Computed values

With r²SCAN+rVV10, we obtain for La3SCl3 (space group I4132) a heat of formation of -2.37 eV per atom. Calculations on Ag2Al2TeSe3 (space group C2) with HSE06 hybrid DFT yield a calculated E_gap of 2.17 eV. With r²SCAN+U+rVV10, we obtain for rhombohedral TiGeO3 (space group #148) a r2SCAN+U BTE 4ph share of heat-carrying phonon scattering at room temperature of 7.5 %, a phonon mean free path at 50% cumulative lattice thermal conductivity at room temperature (BTE, r2SCAN+U) of 158.5 nm and an orientation-averaged κ_ph at room temperature with all elements monoisotopic (Boltzmann transport, r2SCAN with a Hubbard U correction) of 12.08 W/mK. With HSE06 hybrid DFT, we obtain for LuBiS3 (space group Pnma) a mean atomic volume of 22.7 Å3/atom. With Boltzmann equation in r²SCAN, we obtain for monoclinic CdAl4O7 (space group #15) a proportion of κ_L due to wave-like phonon tunnelling at room temperature (Boltzmann equation, r2SCAN) of 7.09 %, a lattice thermal conductivity anisotropy ratio κ_max/κ_min at room temperature (BTE, r2SCAN) of 1.41, a lattice thermal conductivity along the least conductive direction at room temperature (r2SCAN) of 7.28 W/mK, a mean ratio of phonon line width to phonon frequency at room temperature (DFT-BTE, r2SCAN) of 1.23 % and an average lattice thermal conductivity at room temperature from the Boltzmann transport equation with r2SCAN of 8.32 W/mK. With r2SCAN meta-GGA, we obtain for tetragonal LaCoGeN (space group #129) a bulk elastic modulus of 145 GPa. With Boltzmann equation in r²SCAN, with Se's mass set to 35, we obtain for cubic Sr6HfSe8 (space group #225) (temperature: 300, grain: 20, mass of: Se, mass: 35.0) an orientation-averaged phonon thermal conductivity at room temperature from the Boltzmann transport equation using r²SCAN and a modified mass for one element of 3.61 W/mK, a lattice thermal conductivity along the most conductive direction at room temperature (BTE, r2SCAN, atomic mass of one element changed) of 3.61 W/mK, a smallest principal component of the lattice thermal conductivity tensor at room temperature from the Boltzmann transport equation with r²SCAN and a modified mass for one element of 3.61 W/mK, a lattice thermal conductivity anisotropy κ_max/κ_min at room temperature with one element's mass changed (BTE, r2SCAN) of 1.00, a mean phonon thermal conductivity of the isotopically pure crystal at room temperature from the Boltzmann transport equation in r2SCAN, with the mass of one element altered of 3.64 W/mK and a r²SCAN BTE mode-averaged phonon linewidth normalized by frequency at room temperature with mass substitution on one element of 1.35 %. Calculations on ScFeCo2 (space group Fm-3m) with r2SCAN meta-GGA yield a bulk elastic modulus of 143 GPa. Calculations on trigonal CaMgZnP2 (space group #156) with r²SCAN+rVV10 yield a calculated smallest direct gap of 1.87 eV. Calculations on monoclinic AgZnGaS3(112) (space group #8) with r²SCAN+rVV10 yield a surface energy per unit area of 0.63 J/m2. With DD-r²SCANH, we obtain for cubic Nd3Au3Bi4 (space group #220) (remark: 4f levels left out) a calculated E_gap of 0.69 eV. With HSE06 hybrid DFT, we obtain for rhombohedral CaMnO2 (space group #166) a calculated E_gap of 3.98 eV.